DFT results

RPBE gives Co-site Ir in cubic CoSi in P213 (remark: not checked against measurements) a relative formation energy of Ir (most stable site = 0) under extreme Co-rich conditions, at which a native defect forms at no energy cost of 0.00 eV, a relative formation energy of Ir (most stable site = 0) under extreme Si-rich conditions, at which a native defect forms at no energy cost of 0.00 eV and an E_f − E_f,min for Ir sites at mid-range chemical potentials of 0.00 eV.